Relaxed structures from a DFT study of these cases:
- the reaction Sr(CF3COO)* + F* + CF3COOH(g) → Sr(CF3COO)2* + HF(g) at a top Sr atom (originally bonded to 7 F) on SrF2(111)
- the reaction Sr(CF3COO)2* → Sr vacancy + Sr(CF3COO)2(g) at a top Sr atom (originally bonded to 7 F) on SrF2(111)
- the reaction Sr* + 2 F* → Sr vacancy + SrF2(g) at a top Sr atom (originally bonded to 7 F) on SrF2(111)
- the reaction Sr* + 2 F* + 2 CF3COOH(g) → Sr vacancy + Sr(CF3COO)2(g) + 2 HF(g) at a top Sr atom (originally bonded to 7 F) on SrF2(111)
- the etch reaction SrF2(s) + 2 CF3COOH(g) → Sr(CF3COO)2(g) + 2 HF(g) of bulk SrF2 (Fm-3m)
- a top Sr atom (originally bonded to 7 F) carrying 1 CF3COO (the surface has 1 F fewer) on SrF2(111)
- a top Sr atom (originally bonded to 7 F) carrying 2 CF3COO (the surface has 2 F fewer) on SrF2(111)

They can include metastable forms and reference structures, such as a clean host or a free molecule. Learned potentials proposed many of the starting structures, and made any amorphous part.

A slab (4 C, 58 F, 4 O and 27 Sr atoms), relaxed in r2SCAN+rVV10 with the first 18 atoms held:
93
Lattice="12.2258 0 0 6.1129 10.5879 0 0 0 27.5" pbc="T T F"
F 2.039 3.528 6.001
F 6.114 3.528 6.001
F 10.19 3.528 6
F 4.077 7.057 6.001
F 8.152 7.057 6.001
F 12.227 7.057 6.001
F 6.114 10.587 6.001
F 10.19 10.587 6
F 14.265 10.586 6.001
Sr 4.076 2.352 6.808
Sr 8.152 2.352 6.808
Sr 12.227 2.352 6.808
Sr 6.114 5.881 6.809
Sr 10.189 5.881 6.808
Sr 14.265 5.881 6.808
Sr 8.152 9.41 6.808
Sr 12.227 9.41 6.808
Sr 16.302 9.41 6.809
F 4.075 4.704 7.639
F 8.151 4.703 7.648
F 6.115 8.234 7.643
F 10.191 8.236 7.65
F 2.037 1.176 7.653
F 6.117 1.175 7.663
F 10.19 1.178 7.669
F 12.227 4.701 7.652
F 14.264 8.234 7.65
F 4.078 2.347 9.283
F 8.153 2.349 9.293
F 12.225 2.348 9.293
F 6.112 5.879 9.271
F 10.19 5.881 9.279
F 14.259 5.881 9.277
F 8.155 9.413 9.287
F 12.23 9.415 9.294
F 16.302 9.415 9.284
Sr 2.036 1.175 10.132
Sr 4.071 4.706 10.1
Sr 8.145 4.703 10.119
Sr 12.224 4.7 10.126
Sr 6.114 8.228 10.112
Sr 10.192 8.236 10.129
Sr 14.265 8.236 10.127
Sr 6.128 1.177 10.155
Sr 10.19 1.181 10.163
F 4.081 0.021 10.99
F 2.042 3.531 10.961
F 6.095 3.537 10.963
F 10.181 3.543 10.968
F 8.156 7.045 10.959
F 12.228 7.036 10.974
F 4.076 7.055 10.95
F 14.291 10.585 11.002
F 18.328 10.575 10.976
F 1.983 1.198 12.613
F 12.231 4.641 12.632
F 4.051 4.717 12.57
F 8.119 4.678 12.6
F 6.129 8.204 12.568
F 10.19 8.243 12.576
F 14.26 8.207 12.593
F 6.177 1.209 12.652
F 10.227 1.249 12.713
Sr 2.082 3.547 13.431
Sr 6.033 3.586 13.444
Sr 4.071 7.046 13.434
Sr 8.149 7.058 13.443
Sr 12.227 7.058 13.448
Sr 6.138 10.486 13.447
Sr 4.087 0 13.457
Sr 10.151 3.638 13.46
Sr 14.29 10.499 13.513
F 4.056 2.354 14.195
F 6.096 5.904 14.212
F 10.184 5.942 14.187
F 14.264 5.869 14.227
F 16.34 9.35 14.164
F 8.18 9.389 14.206
F 12.208 9.385 14.204
O 8.091 2.49 14.52
O 12.375 2.275 14.636
C 8.026 1.98 15.692
C 11.699 2.323 15.718
O 10.716 3.02 15.945
O 8.284 0.825 16.004
F 12.212 0.078 16.259
F 6.169 3.261 16.333
C 7.449 2.965 16.736
C 12.196 1.333 16.8
F 8.115 4.123 16.761
F 1.229 1.618 17.162
F 11.436 1.301 17.877
F 7.384 2.475 17.959

A slab (4 C, 58 F, 4 O and 27 Sr atoms), relaxed in r2SCAN+rVV10 with the first 18 atoms held:
93
Lattice="12.2258 0 0 6.1129 10.5879 0 0 0 27.5" pbc="T T F"
F 2.039 3.528 6.001
F 6.114 3.528 6.001
F 10.19 3.528 6
F 4.077 7.057 6.001
F 8.152 7.057 6.001
F 12.227 7.057 6.001
F 6.114 10.587 6.001
F 10.19 10.587 6
F 14.265 10.586 6.001
Sr 4.076 2.352 6.808
Sr 8.152 2.352 6.808
Sr 12.227 2.352 6.808
Sr 6.114 5.881 6.809
Sr 10.189 5.881 6.808
Sr 14.265 5.881 6.808
Sr 8.152 9.41 6.808
Sr 12.227 9.41 6.808
Sr 16.302 9.41 6.809
F 4.076 4.703 7.638
F 8.152 4.702 7.646
F 12.227 4.702 7.646
F 6.117 8.235 7.646
F 10.189 8.235 7.65
F 14.262 8.235 7.646
F 2.036 1.176 7.664
F 6.117 1.176 7.664
F 10.19 1.177 7.665
F 4.076 2.344 9.288
F 8.154 2.349 9.293
F 12.225 2.349 9.293
F 6.116 5.88 9.271
F 10.189 5.879 9.278
F 14.263 5.88 9.271
F 8.156 9.417 9.292
F 12.222 9.417 9.293
F 16.302 9.412 9.28
Sr 4.076 4.707 10.099
Sr 8.146 4.702 10.114
Sr 12.232 4.702 10.113
Sr 6.116 8.233 10.12
Sr 10.189 8.236 10.129
Sr 14.263 8.234 10.12
Sr 2.028 1.178 10.156
Sr 6.125 1.178 10.156
Sr 10.19 1.17 10.156
F 4.076 7.055 10.945
F 4.076 0.026 11.009
F 2.05 3.538 10.963
F 6.102 3.538 10.963
F 10.189 3.537 10.964
F 8.154 7.038 10.96
F 12.225 7.038 10.96
F 14.279 10.579 10.985
F 18.325 10.579 10.985
F 4.076 4.722 12.569
F 8.142 4.655 12.6
F 12.236 4.655 12.6
F 6.126 8.203 12.576
F 10.189 8.222 12.575
F 14.252 8.203 12.576
F 1.953 1.224 12.668
F 6.2 1.224 12.668
F 10.19 1.232 12.689
Sr 2.099 3.591 13.445
Sr 6.054 3.592 13.444
Sr 10.189 3.605 13.416
Sr 4.076 7.048 13.43
Sr 8.157 7.051 13.441
Sr 12.222 7.05 13.441
Sr 4.077 0.001 13.466
Sr 6.104 10.478 13.497
Sr 14.274 10.478 13.498
F 4.077 2.359 14.194
F 6.11 5.905 14.204
F 10.189 5.891 14.211
F 14.269 5.904 14.204
F 16.302 9.335 14.168
F 8.189 9.373 14.178
F 12.19 9.372 14.178
O 8.171 2.528 14.613
O 12.209 2.528 14.614
C 12.469 1.95 15.725
C 7.908 1.95 15.724
O 7.993 0.756 15.976
O 12.38 0.756 15.976
F 6.27 3.557 16.29
F 14.112 3.551 16.291
C 7.374 2.928 16.799
C 13.007 2.925 16.8
F 8.277 3.881 17.07
F 12.107 3.881 17.073
F 7.019 2.341 17.926
F 13.361 2.337 17.927

A slab (4 C, 58 F, 4 O and 27 Sr atoms), relaxed in r2SCAN+rVV10 with the first 18 atoms held:
93
Lattice="12.2258 0 0 6.1129 10.5879 0 0 0 27.5" pbc="T T F"
F 2.039 3.528 6.001
F 6.114 3.528 6.001
F 10.19 3.528 6
F 4.077 7.057 6.001
F 8.152 7.057 6.001
F 12.227 7.057 6.001
F 6.114 10.587 6.001
F 10.19 10.587 6
F 14.265 10.586 6.001
Sr 4.076 2.352 6.808
Sr 8.152 2.352 6.808
Sr 12.227 2.352 6.808
Sr 6.114 5.881 6.809
Sr 10.189 5.881 6.808
Sr 14.265 5.881 6.808
Sr 8.152 9.41 6.808
Sr 12.227 9.41 6.808
Sr 16.302 9.41 6.809
F 4.075 4.703 7.637
F 8.151 4.702 7.646
F 12.227 4.702 7.647
F 6.116 8.235 7.646
F 10.191 8.235 7.65
F 14.263 8.235 7.648
F 2.036 1.176 7.658
F 6.118 1.176 7.665
F 10.19 1.177 7.669
F 4.077 2.344 9.286
F 8.156 2.349 9.295
F 12.223 2.349 9.293
F 6.113 5.88 9.271
F 10.188 5.88 9.277
F 14.26 5.881 9.272
F 8.156 9.414 9.29
F 12.229 9.418 9.293
F 16.301 9.415 9.282
Sr 2.031 1.172 10.143
Sr 4.072 4.707 10.095
Sr 8.145 4.703 10.115
Sr 12.225 4.703 10.115
Sr 6.114 8.233 10.119
Sr 10.192 8.236 10.129
Sr 14.265 8.236 10.124
Sr 6.13 1.178 10.157
Sr 10.191 1.175 10.165
F 4.075 7.054 10.947
F 4.087 0.024 10.999
F 2.042 3.534 10.954
F 6.097 3.538 10.959
F 10.184 3.541 10.973
F 8.156 7.041 10.959
F 12.228 7.039 10.964
F 14.287 10.582 10.999
F 18.323 10.578 10.983
F 1.975 1.2 12.631
F 4.056 4.719 12.563
F 8.128 4.665 12.599
F 12.226 4.658 12.603
F 6.13 8.197 12.574
F 10.196 8.23 12.573
F 14.254 8.203 12.586
F 6.206 1.225 12.674
F 10.199 1.251 12.72
Sr 2.076 3.564 13.417
Sr 6.034 3.594 13.439
Sr 10.171 3.631 13.44
Sr 4.073 7.042 13.433
Sr 8.154 7.053 13.441
Sr 12.226 7.055 13.446
Sr 6.131 10.474 13.492
Sr 14.292 10.486 13.511
Sr 10.2 10.587 13.459
F 4.047 2.358 14.179
F 6.103 5.902 14.211
F 10.188 5.919 14.204
F 14.265 5.874 14.218
F 16.318 9.332 14.152
F 8.201 9.372 14.186
F 12.205 9.382 14.195
O 12.247 2.491 14.583
O 8.119 2.59 14.634
C 12.057 1.927 15.717
C 7.907 1.974 15.733
O 12.185 0.741 15.984
O 8.16 0.802 15.983
F 6.001 3.276 16.232
F 10.516 3.619 16.312
C 7.176 2.841 16.791
C 11.582 2.918 16.805
F 12.542 3.814 17.079
F 7.875 3.933 17.114
F 6.874 2.182 17.895
F 11.2 2.341 17.928

A slab (4 C, 58 F, 4 O and 27 Sr atoms), relaxed in r2SCAN+rVV10 with the first 18 atoms held:
93
Lattice="12.2258 0 0 6.1129 10.5879 0 0 0 27.5" pbc="T T F"
F 2.039 3.528 6.001
F 6.114 3.528 6.001
F 10.19 3.528 6
F 4.077 7.057 6.001
F 8.152 7.057 6.001
F 12.227 7.057 6.001
F 6.114 10.587 6.001
F 10.19 10.587 6
F 14.265 10.586 6.001
Sr 4.076 2.352 6.808
Sr 8.152 2.352 6.808
Sr 12.227 2.352 6.808
Sr 6.114 5.881 6.809
Sr 10.189 5.881 6.808
Sr 14.265 5.881 6.808
Sr 8.152 9.41 6.808
Sr 12.227 9.41 6.808
Sr 16.302 9.41 6.809
F 4.075 4.704 7.642
F 6.116 8.235 7.642
F 14.263 8.233 7.645
F 2.037 1.175 7.654
F 6.116 1.176 7.663
F 10.191 1.178 7.663
F 8.151 4.702 7.653
F 12.226 4.702 7.654
F 10.191 8.235 7.652
F 4.077 2.348 9.283
F 8.154 2.349 9.293
F 12.226 2.351 9.289
F 6.114 5.881 9.273
F 10.187 5.881 9.282
F 14.258 5.878 9.276
F 8.157 9.412 9.287
F 12.229 9.415 9.294
F 16.301 9.414 9.28
Sr 2.038 1.176 10.133
Sr 10.195 1.183 10.149
Sr 4.075 4.705 10.107
Sr 8.142 4.7 10.131
Sr 12.22 4.698 10.13
Sr 6.116 8.229 10.111
Sr 10.192 8.236 10.132
Sr 14.263 8.228 10.114
Sr 6.123 1.186 10.155
F 4.076 7.057 10.946
F 4.082 0.021 10.994
F 2.04 3.533 10.964
F 6.098 3.541 10.968
F 10.179 3.54 10.974
F 8.157 7.043 10.968
F 12.226 7.034 10.975
F 14.291 10.581 10.984
F 18.33 10.581 10.967
F 1.981 1.199 12.614
F 6.182 1.21 12.649
F 12.221 4.636 12.637
F 4.048 4.72 12.578
F 8.124 4.661 12.63
F 6.125 8.225 12.561
F 10.202 8.249 12.585
F 14.255 8.202 12.577
F 10.227 1.239 12.684
Sr 2.081 3.549 13.435
Sr 8.149 7.063 13.446
Sr 16.293 7.052 13.427
Sr 6.142 10.492 13.443
Sr 14.3 10.494 13.449
Sr 4.095 0.007 13.464
Sr 6.032 3.604 13.491
Sr 10.148 3.614 13.473
Sr 12.223 7.054 13.452
F 4.047 2.349 14.19
F 6.089 5.95 14.168
F 10.183 5.931 14.186
F 14.259 5.875 14.226
F 8.184 9.395 14.204
F 12.24 9.399 14.221
F 16.327 9.364 14.172
O 8.165 2.236 14.547
O 12.347 2.287 14.626
C 11.698 2.337 15.725
C 7.614 2.41 15.685
O 10.717 3.029 15.974
O 6.836 3.307 15.991
F 8.672 0.323 16.236
F 12.22 0.092 16.255
C 7.889 1.315 16.75
C 12.231 1.35 16.793
F 6.736 0.741 17.122
F 1.277 1.629 17.108
F 8.493 1.792 17.828
F 11.511 1.322 17.898

A molecule (4 C, 6 F, 4 O and 1 Sr atoms), relaxed in r2SCAN+rVV10:
15
pbc="F F F"
Sr -0.001 0.013 0.004
O -0.58 -0.069 2.386
C -1.693 -0.571 2.094
C -2.686 -0.865 3.245
F -3.698 0.02 3.195
F -3.204 -2.093 3.124
F -2.112 -0.77 4.443
O -2.095 -0.84 0.933
O 0.9 1.481 -1.746
C 1.698 0.574 -2.089
C 2.686 0.864 -3.245
F 2.457 2.042 -3.823
F 2.601 -0.088 -4.184
F 3.944 0.868 -2.772
O 1.783 -0.566 -1.565
